Q: What does PET-OMat-S+D3(BJ) (machine-learned potential) give for NaTaF6 [Fm-3m] (+3% biaxial strain in the (111) plane)?
A: The energy difference ΔE with respect to the unstrained lattice is 2.443 meV atom⁻¹ and the mean in-plane normal stress in the tension-positive convention is 0.697 GPa.

Q: What does SevenNet-l3i5 (machine-learned potential) give for CuLa<sub>2</sub>O<sub>4</sub> [Cmce, No. 64] (+3% biaxial strain in the (001) plane)?
A: The energy difference ΔE with respect to the unstrained lattice is 12.93 meV atom⁻¹ and the mean in-plane normal stress in the tension-positive convention is 4.762 GPa.

Q: What does DFT (r2SCAN) give for Cu<sub>3</sub>Mg<sub>2</sub>SbO<sub>6</sub> [R-3c, No. 167] (-2.4% biaxial strain in the (10-10) plane)?
A: The energy difference ΔE with respect to the unstrained lattice is 16.11 meV atom⁻¹ and the mean in-plane normal stress in the tension-positive convention is -9.064 GPa.

Q: What does r2SCAN+D3(BJ) give for thiourea phase V (CH<sub>4</sub>N<sub>2</sub>S) (+1.2% uniaxial strain along [001])?
A: The energy difference ΔE with respect to the unstrained lattice is 0.094 meV atom⁻¹ and the σ (uniaxial, tension positive) is 0.232 GPa.

Q: What does DFT-PBEsol give for RuZr5N5 [C2/m] (-1.5% uniaxial strain along [100]) (remark: doubtful)?
A: The energy difference ΔE with respect to the unstrained lattice is 2.080 meV atom⁻¹.

Task: estimate the rVV10 result for B<sub>3</sub>N<sub>2</sub>As [R32, No. 155] (-0.75% biaxial strain in the (0001) plane).
Answer: energy difference ΔE with respect to the unstrained lattice 1.702 meV atom⁻¹ and mean in-plane normal stress in the tension-positive convention -2.753 GPa

Task: estimate the MACE-MPA-0 (machine-learned potential) result for beta-TiAl<sub>2</sub>O<sub>5</sub> [Cmcm, No. 63] (+2% uniaxial strain along [001], other dimensions held).
Answer: energy difference ΔE with respect to the unstrained lattice 3.008 meV atom⁻¹ and σ (uniaxial, tension positive) 4.424 GPa

Q: What does DFT-PBEsol give for Cd<sub>2</sub>SSe [R-3m, No. 166] (+3% shear strain between [1-100] and [11-20])?
A: The energy difference ΔE with respect to the unstrained lattice is 1.742 meV atom⁻¹ and the shear component of the stress tensor is 0.910 GPa.